Crystal & Space group & System & Theory & Distance from the Nb atom to its nearest neighbour, Sb (charge 0) [Å] & Displacement of the Nb atom from the lattice site (charge 0) [Å] \\
\hline
ordered Ga$_{0.5}$Al$_{0.5}$Sb & P$\bar{4}$m2, No. 115 & Nb substituting for Al, ordered alloy & HSE06 & 2.73 & 0.04 \\